Calculated properties

PBE+D3(BJ) gives WMo3S8 (Cm) a cell parameter a of 10.93 Å, a unit-cell parameter b of 6.308 Å, a length of lattice vector c of 6.266 Å and a β (conventional cell) of 106.9 degrees. PBEsol+D3(BJ) gives Mg2Cd4SeTe5 (Cm) (remark: doubtful: it includes the strain energy of another functional's geometry) an E_mix (ref. Cd₆SeTe₅ and Mg₆SeTe₅, both Cm) of 6.130 meV per atom. DFT (PBE) gives Ti2TaRuAl8 (Amm2) a N(E) within ~0.4 eV of E_F of 0.516 states/eV per atom. DFT (PBEsol) predicts that As(Ge) in C₂GeSi₃ (No. 119) (1/5 substitution) has a N(E) within ~0.4 eV of E_F of 0.178 states/eV per atom.